DFT results

Crystal	Symmetry	Theory	Minimum Sc–Ga interatomic distance [Å]	Minimum Sc–Zn interatomic distance [Å]
Sc$_{5}$ZnGa$_{4}$	P4/mmm	r2SCAN	2.87	2.87